Calculated properties

## Ni$_{2}$Pd$_{2}$Co$_{2}$FeMn [Pmmm, #47], 2 + 2 superlattice
DFT (PBEsol) results
cell volume per atom: 11.9 Å3/atom